Task: estimate the SCAN+rVV10 result for Ba$_4$Pt$_2$CuAu (space group No. 160) (1 + 1 superlattice).
Answer: calculated E$_g$ 0.0 eV